Calculated properties

CuPO$_{4}$ in Pnma, orthorhombic was studied in r2SCAN, where its distance to the convex hull equals 96 meV/atom, its E$_{coh}$ per atom equals 4.67 eV per atom and its ρ$_{calc}$ equals 3.39 g/cc.
Within r2SCAN+rVV10 shifted to the HSE06 gap, francium potassium thallium chloride (Fr$_{2}$KTlCl$_{6}$) in Fm$\bar{3}$m, cubic is found to have a photon energy hν at the 10 per micron onset of direct absorption of 4.45 eV, a direct contribution to the absorption coefficient at 589 nm of 0.00 per μm and a limiting efficiency of a 0.5-micrometre-thick solar cell based on the direct absorption spectrum of 0.0 %.